DFT results

When Freon 31 (CH2ClF) in P2_1 is calculated with rev-vdW-DF2, the lattice energy (E_latt) is 37.4 kJ/mol.